| Compound | Space group | Case | Functional | Result |
|---|---|---|---|---|
| lithium tungsten oxide (Li<sub>2</sub>WO<sub>3</sub>) | C2/c | lattice parameters set to Li<sub>2</sub>CrO<sub>3</sub> values | r2SCAN | mean density of states in a window of roughly ±0.4 eV centred on E<sub>F</sub> 0.207 states/eV per atom |
| orthorhombic tungsten hemicarbide | - | uniaxial strain ∥ [001]: +0.8% | PBEsol | mean density of states in a window of roughly ±0.4 eV centred on E<sub>F</sub> 0.469 states/eV per atom; strain-induced change in total energy 0.967 meV atom⁻¹; tension-positive uniaxial stress 3.285 GPa |
| neodymium manganese oxide (Nd<sub>2</sub>MnO<sub>4</sub>) | Fmmm | - | PBEsol | mean density of states in a window of roughly ±0.4 eV centred on E<sub>F</sub> 1.593 states/eV per atom; largest atomic spin magnetic moment 3.069 Bohr magnetons |
| niobium carbide (Nb<sub>8</sub>C<sub>5</sub>) | R-3m | - | r2SCAN | mean density of states in a window of roughly ±0.4 eV centred on E<sub>F</sub> 0.458 states/eV per atom |